Calculated properties

GaNb₄Se₈(112̄0) [#160] by r2SCAN meta-GGA (remark: on (11−20), nearest to Nb) -> adsorption energy ΔE_ads of CH₄ dissociated into neighboring fragments, calculated with r2SCAN 0.76 eV